## silicon (001) surface with an additional 1 nitrogen and 3 oxygen atoms (geometry 85190f)
PBEsol results
energy from the start: -0.01 eV

## HfO2: the (−111) surface of monoclinic HfO2 with 2 F and 2 H added, and 1 O removed, structure 59d949
DFT (r2SCAN) results
energy from the start: -3.43 eV